Calculated properties

SiO2 on (1-100) GaN, Ga atom (bonded to 2 O at 1.78 to 2.12 Å and 2 N at 1.93 to 1.94 Å; 2.1 Å from the defect's centre; 0.6 Å into the GaN from the interface) at an N vacancy (charge +1; 0.6 Å into the GaN from the interface) in a stack by r²SCAN ΔSCF on HSE06 geometries (remark: atoms' shifts narrowly missed their lab check; one small model of the interface; atoms move off their sites) => ΔE_B(Ga 2p) relative to the same atom in the defect-free system 1.01 eV
amorphous ternary oxide containing gallium and zinc in a mole ratio of 1 to 2, Ga atom (neighbours O at 1.85, 1.87 and 1.88 Å; H at 1.64 Å; nearest metal Zn at 2.96 Å; 1.64 Å from the defect) at an O vacancy holding one H (charge +1; as H on metal; the missing O was bonded to 1 Ga and 3 Zn; nearest metals Ga at 1.8 Å, Zn at 2.0 Å, Zn at 2.3 Å, Zn at 3.1 Å and Ga at 3.4 Å) by r²SCAN ΔSCF (remark: not checked against measurements; a learned potential made the glass; includes a lasting rearrangement of the glass; without the cell's charged background, about 0.2 eV higher per unit of positive charge) => ΔBE(Ga 2p) relative to the Ga mean in the defect-free film 0.58 eV
amorphous ternary oxide containing gallium and zinc in a mole ratio of 5 to 1, Ga atom (with a share of the trapped electrons; neighbours O at 1.92, 1.95 and 1.96 Å; nearest metal Zn at 2.43 Å; 3.13 Å from the defect) at interstitial H (charge -1; as a hydroxyl; nearest metals Ga at 2.3 Å, Ga at 2.4 Å, Ga at 2.6 Å, Zn at 2.7 Å and Ga at 3.1 Å) by HSE06 ΔSCF on r²SCAN geometries (remark: not checked against measurements; a learned potential made the glass; metals trap two of the electrons; without the cell's charged background, about 0.2 eV higher per unit of positive charge) => ΔBE(Ga 2p) relative to the Ga mean in the defect-free film -0.60 eV
GaP, gallium-site molybdenum (MoGa), charge -1, atom: Ga with 4 P at 2.36 to 2.37 Å, 3.8 Å from the defect by PBEsol ΔSCF on r²SCAN geometries (remark: such values missed their lab check, which had only other elements; one k-point can split like atoms by about 0.3 eV) => Ga 2p binding energy shift with respect to the pristine bulk -0.45 eV
amorphous ternary oxide containing indium and gallium in a mole ratio of 1 to 5, Ga atom (neighbours O at 1.79, 1.80, 1.85 and 1.95 Å; nearest metal Ga at 2.73 Å; 2.97 Å from the defect) at interstitial H (charge +1; as a hydroxyl; nearest metals Ga at 2.4 Å, In at 2.6 Å, Ga at 2.7 Å, Ga at 2.9 Å and Ga at 3.0 Å) by r²SCAN ΔSCF (remark: not checked against measurements; a learned potential made the glass; without the cell's charged background, about 0.2 eV higher per unit of positive charge) => ΔBE(Ga 2p) relative to the Ga mean in the defect-free film 0.03 eV
amorphous ternary oxide containing gallium and zinc in a mole ratio of 2 to 1, Ga atom (with a share of the trapped electrons; neighbours O at 1.85, 1.90 and 1.93 Å; nearest metal Ga at 2.53 Å; 3.07 Å from the defect) at an O vacancy holding one H (charge -1; as H on metal; the missing O was bonded to 2 Ga and 1 Zn; nearest metals Ga at 1.8 Å, Ga at 1.9 Å, Ga at 3.1 Å, Ga at 3.1 Å and Zn at 3.3 Å) by r²SCAN ΔSCF (remark: not checked against measurements; a learned potential made the glass; metals trap two of the electrons; without the cell's charged background, about 0.2 eV higher per unit of positive charge) => ΔBE(Ga 2p) relative to the Ga mean in the defect-free film -0.42 eV
amorphous ternary oxide containing indium and gallium in a mole ratio of 2 to 1, Ga atom (neighbours O at 1.86, 1.88, 2.00 and 2.01 Å; H at 1.90 Å; nearest metal In at 3.17 Å; 1.9 Å from the defect) at an O vacancy holding one H (charge +1; as H on metal; the missing O was bonded to 2 In and 1 Ga; nearest metals Ga at 2.0 Å, In at 2.1 Å, In at 2.2 Å, In at 3.4 Å and In at 3.6 Å) by r²SCAN ΔSCF (remark: not checked against measurements; a learned potential made the glass; includes a lasting rearrangement of the glass; without the cell's charged background, about 0.2 eV higher per unit of positive charge) => ΔBE(Ga 2p) relative to the Ga mean in the defect-free film 0.45 eV
amorphous ternary oxide containing indium and gallium in a mole ratio of 1 to 2, Ga atom (neighbours O at 1.84, 1.86, 1.86 and 1.89 Å; nearest metal Ga at 3.22 Å; 2.24 Å from the defect) at interstitial H (charge +1; as a hydroxyl; nearest metals Ga at 2.2 Å, Ga at 2.4 Å, Ga at 2.5 Å, In at 2.9 Å and Ga at 3.3 Å) by HSE06 ΔSCF on r²SCAN geometries (remark: not checked against measurements; a learned potential made the glass; without the cell's charged background, about 0.2 eV higher per unit of positive charge) => ΔBE(Ga 2p) relative to the Ga mean in the defect-free film 0.18 eV
a-Ga2O3, metal with a share of the trapped electrons at interstitial H (charge -1; with two electrons trapped on metals) by LAK ΔSCF on r²SCAN geometries (remark: not checked against measurements; a learned potential made the glass; without the cell's charged background, about 0.2 eV higher per unit of positive charge; some sites may ionize in a larger cell; most sites include a lasting rearrangement of the glass) => mean Ga 2p core-level binding-energy shift over 60 Ga sites (relative to the Ga mean in the defect-free film) -0.61 eV, minimum Ga 2p core-level binding-energy shift over 60 Ga sites (relative to the Ga mean in the defect-free film) -1.67 eV, XPS binding-energy shift of Ga 2p from the gallium average in the defect-free film (highest value among 60 sites where the probed atom is Ga) 0.22 eV, mean shift in Ga 2p core-electron binding energy (ΔCEBE) across the 45 sites whose first coordination shell is 3 O, measured from the Ga average in the defect-free film -0.62 eV, mean shift in Ga 2p core-electron binding energy (ΔCEBE) across the 14 sites whose first coordination shell is 4 O, measured from the Ga average in the defect-free film -0.64 eV
amorphous In-Ga-Zn oxide (In:Ga:Zn = 3:2:1), Ga atom (neighbours O at 1.81, 1.81, 1.86 and 1.94 Å; nearest metal Zn at 3.11 Å; 3.5 Å from the defect) at an O vacancy (charge +2; the missing O was bonded to 1 In and 2 Ga; nearest metals In at 1.9 Å, Ga at 2.2 Å, Ga at 2.7 Å, Ga at 3.4 Å and Ga at 3.5 Å) by LAK ΔSCF on r²SCAN geometries (remark: not checked against measurements; a learned potential made the glass; includes a lasting rearrangement of the glass; without the cell's charged background, about 0.2 eV higher per unit of positive charge) => ΔBE(Ga 2p) relative to the Ga mean in the defect-free film -0.69 eV
amorphous multicomponent oxide with In, Ga and Zn cations in a mole ratio of 2:3:1, Ga atom (neighbours O at 1.84, 1.88 and 1.88 Å; H at 1.54 Å; nearest metal Ga at 2.96 Å; 1.54 Å from the defect) at an O vacancy holding one H (charge -1; as H on metal; the missing O was bonded to 1 In and 2 Ga; nearest metals Ga at 1.7 Å, In at 1.8 Å, Ga at 2.1 Å, Ga at 3.0 Å and Ga at 3.5 Å) by HSE06 ΔSCF on r²SCAN geometries (remark: not checked against measurements; a learned potential made the glass; the structure isn't a minimum in HSE06; metals trap two of the electrons, and in HSE06 such forms are almost never as stable as charge +1; includes a lasting rearrangement of the glass; without the cell's charged background, about 0.2 eV higher per unit of positive charge) => ΔBE(Ga 2p) relative to the Ga mean in the defect-free film 0.18 eV
amorphous In-Ga-Zn oxide (In:Ga:Zn = 1:3:6), Ga atom (with a share of the trapped electrons; neighbours O at 1.85, 1.95, 1.95 and 2.12 Å; nearest metal In at 2.74 Å; 1.94 Å from the defect) at an O vacancy with one H 2.4 Å away (charge -1; as H on metal; the missing O was bonded to 2 In, 1 Ga and 1 Zn; the metals nearest to the vacant site are In at 1.7 Å, Ga at 1.9 Å, Zn at 2.3 Å, In at 2.6 Å and Zn at 3.4 Å) by LAK ΔSCF on r²SCAN geometries (remark: not checked against measurements; a learned potential made the glass; it may ionize in a larger cell; metals trap two of the electrons, and in HSE06 such forms are almost never as stable as charge +1; without the cell's charged background, about 0.2 eV higher per unit of positive charge) => ΔBE(Ga 2p) relative to the Ga mean in the defect-free film -0.89 eV
amorphous multicomponent oxide with In, Ga and Zn cations in a mole ratio of 1:3:2, Ga atom (neighbours O at 1.89, 1.95, 2.01 and 2.14 Å; H at 1.58 Å; nearest metal Ga at 2.81 Å; 1.58 Å from the defect) at an O vacancy with one H 3.6 Å away (charge -1; as H on metal; the missing O was bonded to 1 Ga and 3 Zn; the metals nearest to the vacant site are Zn at 1.2 Å, Ga at 1.6 Å, Zn at 2.4 Å, Ga at 3.0 Å and Ga at 3.5 Å) by LAK ΔSCF on r²SCAN geometries (remark: not checked against measurements; a learned potential made the glass; metals trap two of the electrons, and in HSE06 such forms are almost never as stable as charge +1; without the cell's charged background, about 0.2 eV higher per unit of positive charge) => ΔBE(Ga 2p) relative to the Ga mean in the defect-free film -0.05 eV
underdense amorphous InGaZnO4 of density 4.75 g/cm³, Ga atom (with a share of the trapped electrons; neighbours O at 1.85, 1.88 and 1.89 Å; nearest metal Zn at 2.45 Å; 4.6 Å from the defect) at interstitial H (charge -1; as a hydroxyl; nearest metals Zn at 2.6 Å, Zn at 2.7 Å, In at 3.0 Å, Ga at 3.5 Å and In at 3.8 Å) by r²SCAN ΔSCF (remark: not checked against measurements; a learned potential made the glass; the structure isn't a minimum in HSE06; metals trap two of the electrons, and in HSE06 such forms are almost never as stable as charge +1; includes a lasting rearrangement of the glass; without the cell's charged background, about 0.2 eV higher per unit of positive charge) => ΔBE(Ga 2p) relative to the Ga mean in the defect-free film -0.90 eV
amorphous ternary oxide containing gallium and zinc in a mole ratio of 1 to 1, Ga atom (with a share of the trapped electrons; neighbours O at 1.85, 1.88 and 2.09 Å; nearest metal Ga at 2.52 Å; 1.67 Å from the defect) at an O vacancy holding one H (charge -1; as H on metal; the missing O was bonded to 2 Ga and 1 Zn; nearest metals Ga at 1.2 Å, Ga at 1.7 Å, Zn at 2.7 Å, Ga at 3.5 Å and Zn at 3.6 Å) by r²SCAN ΔSCF (remark: not checked against measurements; a learned potential made the glass; metals trap two of the electrons; without the cell's charged background, about 0.2 eV higher per unit of positive charge) => ΔBE(Ga 2p) relative to the Ga mean in the defect-free film 0.01 eV
fully strained Al0.25Ga0.75N epilayer on GaN(0001), Ga atom (bonded to 3 N at 1.94 Å; 2.0 Å from the defect's centre; 4.2 Å into the Al0.25Ga0.75N from the interface at the Ga face (0001) of GaN) at an N vacancy (charge +1; 3.5 Å into the Al0.25Ga0.75N from the interface at the Ga face (0001) of GaN) in a stack by r²SCAN ΔSCF on HSE06 geometries (remark: atoms' shifts narrowly missed their lab check; one small model of the interface; the alloy is an ordered stand-in) => ΔE_B(Ga 2p) relative to the same atom in the defect-free system 0.49 eV